Calculated properties

Calculations on the wurtzite-derived Mg2SbN3(0 1 0) surface with r²SCAN+rVV10 yield a surface energy γ of 1.69 J/m².
With HSE, we obtain for α-B (space group R-3m, rhombohedral) a calculated smallest valence-to-conduction band separation at the same k-point of 2.50 eV. Measurements on B (amorphous) find a smallest direct gap of 1.38 eV (film, from spectral dependence of imaginary permittivity, optical constants).
Calculations on Zn3CoO4 (space group P3m1) with r²SCANh yield a calculated smallest valence-to-conduction band separation at the same k-point of 1.40 eV, a density ρ of 5.64 g/cm^3 and a signed distance to the hull of all other phases (positive above) of 4 meV per atom.
Calculations on orthorhombic MgMn2MoO6 (space group Ibca, orthorhombic) with r²SCAN+U yield a density ρ of 4.93 g/cm^3, a signed distance to the hull of all other phases (positive above) of 40 meV per atom and a D(EF) of 0.02 per eV per atom.
With r²SCAN, we obtain for the rhombohedral NaMn3AlO8(0001) surface (space group R-3m, rhombohedral) (remark: may be polar) a surface energy γ of 0.72 J/m².
With r²SCAN, we obtain for orthorhombic Mn2AlGe2 (space group Cmmm, orthorhombic) a density ρ of 5.54 g/cm^3, a signed distance to the hull of all other phases (positive above) of 57 meV per atom and a D(EF) of 0.35 per eV per atom.
Calculations on Si3PCl (space group Pmn21) with vdW-DF-cx yield a volume per atom of 22.2 A^3/atom.
Calculations on rhombohedral CaGaBr3 (space group R-3c, rhombohedral) with r²SCAN yield a total magnetic moment per atom of 0.00 Bohr magnetons per atom.
Calculations on tetragonal ZnAl2S4 (space group I-4, tetragonal) with DD-r²SCANH with spin-orbit coupling yield a calculated band gap of 4.99 eV. In the lab, ZnAl2S4 (spinel, Fd-3m) shows a band gap of 3.42 eV.
With r²SCAN+U+rVV10, we obtain for tetragonal Cu3PdO3 (space group P4_122, tetragonal) a bulk elastic modulus of 146 GPa.
Calculations on La2Re2O7 (space group Cmc21) with HSE yield a volume per atom of 13.4 A^3/atom.
With HSE, we obtain for monoclinic Cu3In3Ga2P2S6 (space group Cm, monoclinic) a calculated band gap of 1.63 eV.